We ran harmonic phonons (r2SCAN+U, with PBEsol+U's Born charges) on Mg₃Fe₂O₇ (magnesium iron oxide) (Cmc2₁) (element: Mg) and found that its root-mean-square displacement of Mg along one axis at 0 K by r2SCAN+U is 0.0527 Å and its root-mean-square displacement of Mg along one axis at 298 K by r2SCAN+U is 0.082 Å.